DFT results

When GaAlN2 (Pmc21) (-1% uniaxial strain along [010]) is calculated with PBEsol, the direction-averaged hole mass m_h (harmonic mean) is 0.604 m₀, the strain energy E_s is 1.024 meV/atom and the uniaxial normal stress (compression negative) is -2.968 GPa.
We ran GLLB-SC on Cs2SrV4O12 (P4/mmm) (+1.5% uniaxial strain along [001]) (remark: doubtful) and found that its direction-averaged hole mass m_h (harmonic mean) is 4.069 m₀.